{"compound": "MgZn2S2Se", "space_group": "I-4m2", "method": "PET-OMat-S (machine-learned potential)", "min. optical phonon freq. at Γ (imag. as negative) [cm^-1]": 71.14}
{"compound": "GeSb7Zr4", "space_group": "Pm", "system": "neutral Sb-site vacancy (V(Sb)) (site 2 of 7), cell size N_atoms = 24", "method": "r2SCAN meta-GGA", "density of states N(E) averaged over approximately EF ± 0.4 eV [states/eV per atom]": 0.346}